First-principles data

When a surface Mo atom (bonded to 10 Mo, and to 2 C of the adsorbate; 0.1 Å above the adsorbate-free surface's top heavy atom; one of 2 alike) beside intact adsorbed Pt(MeCp)Me3 on clean Mo(110) surface (coverage 0.89 per nm²) is calculated with r2SCAN+rVV10 (remark: partly dissociated, with a bond stretched by over 18%), the Mo-Mo bond length (min) is 2.62 Å, the longest Mo-Mo bond distance is 3.19 Å, the shortest surface–adsorbate Mo–C distance is 2.36 Å and the distance from Mo to its farthest bonded C neighbour in the adsorbate is 2.66 Å.